DFT results

B1 NaBr, +4.5% biaxial strain in the (001) plane, other dimensions held by HSE06 -> calculated smallest direct gap 5.160 eV; vs experimental value: unstrained NaBr (NaCl structure, Fm-3m): band gap 7.5 eV
monoclinic Co1 Cu2 In6 Pd3 [P2/m, monoclinic] by PET-OMat-S (machine-learned potential) -> min. optical phonon freq. at Γ (imag. as negative) 38.77 cm⁻¹
cubic Au1 Ir1 Ti6 [Pm-3, cubic], +3% uniaxial strain along [001], other dimensions held by PBEsol -> mean nearest-neighbor separation 2.561 Å, shortest bond length from Ti to its first coordination sphere 2.446 Å, longest Ti bond length in the first coordination shell 3.127 Å
orthorhombic C1 O4 Si1 [Cmmm, orthorhombic], at 3 GPa by LDA -> calculated smallest direct gap 2.353 eV
NaCl-type HfC, -0.5% biaxial strain in the (001) plane by SevenNet-0 (machine-learned potential) (remark: without LO-TO splitting) -> highest optical phonon frequency at Γ 378 cm⁻¹
1T-SnSSe by PBE+D3(BJ) -> elastic modulus C13 15.89 GPa, elastic modulus C33 31.69 GPa, elastic modulus C44 11.26 GPa, ν (Hill average) 0.247
tetragonal As1 Mg1 Na1 [P4/nmm, tetragonal], -1.5% uniaxial strain along [100], other dimensions held by r²SCAN -> energy relative to the unstrained structure 1.388 meV atom⁻¹, uniaxial stress (tension positive) -1.316 GPa
tetragonal Co1 Fe2 Pd5 [P4/mmm, tetragonal] by EAM (force field) -> G_H 59.22 GPa, modulus of elasticity (Hill average) 161.2 GPa, elastic modulus C11 288.7 GPa, elastic modulus C12 121.7 GPa, elastic modulus C13 172.5 GPa, elastic modulus C33 232.4 GPa
tetragonal As1 Cr2 [P4/nmm, tetragonal], +1% biaxial strain in the (001) plane by r²SCAN (remark: doubtful) -> calculated band-gap energy 0.0 eV
hexagonal Mo1 S4 Ta1 [P-6m2, hexagonal], -1.5% biaxial strain in the (0001) plane by PBE+D3(BJ) -> unit cell dimension a 3.179 Å, lattice parameter c 12.04 Å, mass density 6.384 g/cm3, mean nearest-neighbor separation 2.422 Å, shortest bond length from Ta to its first coordination sphere 2.441 Å, longest Ta bond length in the first coordination shell 2.441 Å
trigonal Ni1 Pd1 [P-3m1, trigonal] by EAM (force field) -> V/N 13 Å^3/atom
α-Ti [P63/mmc] by PBEsol -> DOS near E_F (about ±0.2 eV) 1.068 states/eV per atom, average band velocity magnitude at E_F 2.752 10⁵ m/s, G_H 44.83 GPa, modulus of elasticity (Hill average) 119.4 GPa, elastic modulus C11 178.0 GPa, elastic modulus C12 92.32 GPa; vs experimental value: shear modulus 44.8 GPa (polycrystal, annealed), Young's modulus 110 GPa (annealed), C11 162 GPa (hexagonal, single crystal, 298 K), C12 90 GPa (single crystal)